Calculated properties

At the HSE06+SOC level, electrons in GeSi3 (P-4m2) shows a thermopower S with 1e+18 carriers/cm³ at 300 K of -375 μV K⁻¹, a thermopower S with 1e+19 carriers/cm³ at 300 K of -196 μV K⁻¹, a thermopower S with 1e+20 carriers/cm³ at 300 K of -99 μV K⁻¹ and a thermopower S with 1e+21 carriers/cm³ at 300 K of -38 μV K⁻¹.